DFT results

Formula, Symmetry, System, Theory, Remark, Result
gas-phase ligand exchange Al(CH3CH(CH3)O)(CH3)2 + Si2H6 → AlH(CH3)2 + CH3CH(CH3)OSiH2SiH3, -, -, ωB97X-D3(BJ), -, "activation entropy at 298 K and 1 bar (from separated reactants, singlet path) -193.7 J/(mol K); zero-point contribution to the activation enthalpy (from separated reactants, singlet path) 8.3 kJ/mol"
product complex for the gas-phase ligand-exchange reaction TaF₅ + AlH₃ → TaHF₄ + AlH₂F, -, singlet state, PW6B95-D3(BJ)//ωB97X-D3(BJ), not checked against measurements, enthalpy at 298 K relative to the separated reactants -141.4 kJ/mol
antimony incorporated at one Si lattice site 1.5 Å beneath the IrSi(011) surface (Si-terminated), -, unit cell with b < a < c, RPBE on rescaled rev-vdW-DF2 geometries, "the same calculation in rev-vdW-DF2 missed its lab check on pure metals; metastable, as the impurity lies lower away from the site", "substitution energy (Sb taken from gaseous SbH3 minus 3/2 H2, Si returned to solid Si) 0.58 eV"
4H-SiC, P63mc, "B on Si's site next to interstitial C, 4H polytype, charge -1, Cs symmetry, local vibrational mode: the 3rd highest of 3, mostly of atoms other than the defect's C and B, in a phonon gap", PBEsol at r²SCAN's lattice, "its lab check passed, but had no case like this", harmonic wavenumber 703 cm-1
"Ca+Hf co-substituted rocksalt GaN (cation-site fractions: 4.17% Ca, 4.17% Hf)", -, "fully relaxed Ga₄₄Ca₂Hf₂N₄₈ supercell, one special quasi-random structure", r²SCAN+rVV10, -, volume per cation site 19.32 Å³
CaCu5-type YCu₅, -, -, PBEsol + Boltzmann transport, the same calculation in r2SCAN missed its lab check, phonon-limited resistivity at 373 K (along a) 17.6 μΩ cm; phonon-limited resistivity at 373 K (along c) 7.74 μΩ cm; phonon-limited resistivity at 373 K (averaged over directions) 12.4 μΩ cm
amorphous 2:1:2 indium-gallium-zinc oxide, -, "O atom (bonded to 1 In, 1 Ga and 2 Zn; to 1 In, 1 Ga and 1 Zn without the defect; 3.08 Å from the defect) at an O vacancy holding two H (charge 0; as two H on metals; the missing O was bonded to 2 In, 1 Ga and 1 Zn; nearest metals Zn at 1.9 Å, In at 2.2 Å, Ga at 2.3 Å, In at 2.6 Å and Zn at 3.1 Å)", LAK on r²SCAN geometries, such values missed their lab check; a learned potential made the glass; includes a lasting rearrangement of the glass, quadrupole coupling C_Q of ¹⁷O 3.18 MHz
Σ = 25 [112̄] symmetrical tilt boundary with a (534) boundary plane in b.c.c. iron, -, -, r²SCAN, not checked against measurements, work of cleaving the perfect crystal on the boundary's planes 5.26 J/m²
c-silicon, -, "substitutional boron neighboring substitutional platinum (B_Si–Pt_Si), net charge +1 e", r²SCAN, such values missed their lab check; one k-point can split like atoms by about 0.3 eV; the frozen core may make Si's shifts 10 to 20% too large, initial-state Si 2p binding-energy shift from the perfect crystal (mean over 3 atoms 2.6 Å from the defect's centre) 0.31 eV; initial-state Si 2p binding-energy shift from the perfect crystal (one atom 3.0 Å from the defect's centre) 0.77 eV; initial-state Si 2p binding-energy shift from the perfect crystal (mean over 2 atoms 3.1 Å from the defect's centre) 0.71 eV; initial-state Si 2p binding-energy shift from the perfect crystal (mean over 5 atoms 3.9 Å from the defect's centre) 0.15 eV; initial-state Si 2p binding-energy shift from the perfect crystal (mean over 3 atoms 4.6 Å from the defect's centre) 0.24 eV; initial-state Si 2p binding-energy shift from the perfect crystal (mean over 3 atoms 5.1 Å from the defect's centre) 0.31 eV
bilayer of PtSSe (S-Pt-Se from the bottom) on H-MoTe2 in AbA BaC stacking, -, "anion positions in capital letters, lowest plane first, strained to remove the lattice mismatch", LDA, not checked against measurements, interlayer spacing between the facing atomic planes 3.005 Å; electrostatic potential step (vacuum above minus below) 297.3 mV; interlayer shear mode of rigid layers 17.4 cm-1; interlayer breathing mode of rigid layers 30.2 cm-1
"vacancy-compensated Mg-doped Pca2₁ ZrO₂, Mg on 3.12% of cation sites and vacancies on 1.56% of O sites", -, "(001) layer biaxially strained by -2%, one Zr₃₁MgO₆₃ quasirandom cell, no configurational averaging", LDA, not checked against measurements, mean static permittivity (at fixed strain) 23.7; static permittivity normal to the film (at fixed strain) 27.1; mean optical permittivity 5.42; static permittivity along the long axis a (at fixed strain) 19.8; static permittivity along b (at fixed strain) 24.3; static permittivity along the polar axis c (at fixed strain) 27.1
the reaction AlClI3* → AlClI2* + I* on Al-terminated Al3Ti(110), -, -, rev-vdW-DF2, this method missed its lab check; a bond is so stretched that an adsorbate may be little more than its pieces; further bonds break past the saddle, activation barrier from the adsorbed reactant 0.01 eV